Computed values

| compound | case | functional | remark | adsorption energy per NH3 relative to the bare film (negative if favorable) [eV] |
|---|---|---|---|---|
| unsupported (110) nanosheet comprising 6 cationic layers of t-ZrO2 (P42/nmc) | hkl in the 3.6 × 3.6 × 5.2 Å cell setting, 2 NH3/26 Å² adsorbed on each face | r²SCAN on r²SCAN+rVV10 geometries | not checked against measurements; the bare film is only metastable; it may have no barrier to the lower form; only metastable | -0.810 |